ordered Sn0.25Si0.25Ge0.5 in P-4m2; GFN1-xTB (tight binding); mixing enthalpy with respect to F-43m SiGe and F-43m SnGe: -32.04 meV atom⁻¹